(11-20)-oriented GaInCu2O4 surface (P-3m1, no. 164), film thickness 6.4 Å; DFT (PBE); surface formation energy 0.60 J m⁻²
(100)-oriented orthorhombic ZnSiN2 surface (Pna21, no. 33), film thickness 10.5 Å; DFT (PBE) (remark: doubtful: it includes the strain energy of another functional's geometry); surface formation energy 2.12 J m⁻²
(100)-oriented InAg surface (C2/m, no. 12), film thickness 14.3 Å; DFT (r2SCAN) (remark: doubtful: the cells may differ in a second way, such as a distortion that only some of them made, so their differences needn't come from the stated change); surface formation energy 0.57 J m⁻²
Cd2SeTe (P3m1), (11-20) surface, 6.8 Å film; PET-OMat-S (machine-learned potential); surface formation energy 0.19 J m⁻²